RuAl/Zn₀.₆₇Mg₀.₃₃O/RuAl stack in short circuit ((0001)-oriented wurtzite film, Al-terminated (001) electrodes), N = 8 cation planes, zigzag-chain ordering of the minority cation, RuAl (CsCl type) strained to the film, sharp interfaces, monodomain, planes counted along P; r2SCAN+rVV10 (remark: not checked against measurements; the electrode is strained by up to 5.9%); cation–anion polar displacement along the film normal in cation plane 1 0.60 Å; cation–anion polar displacement along the film normal in cation plane 2 0.62 Å; cation–anion polar displacement along the film normal in cation plane 3 0.61 Å; cation–anion polar displacement along the film normal in cation plane 4 0.60 Å; cation–anion polar displacement along the film normal in cation plane 5 0.60 Å; cation–anion polar displacement along the film normal in cation plane 6 0.59 Å
bond-breaking step MoO₂Br₂* → MoO₂Br* + Br* on bromine-precovered molybdenum (321), 6.3 Br nm⁻², lateral cell area: 1.11 nm²; RPBE//rev-vdW-DF2 (remark: the saddle has no imaginary mode on a rigid slab; the layer rearranges into a higher form than its reference, and a lower one may exist); ETS relative to the gas-phase reactant -0.41 eV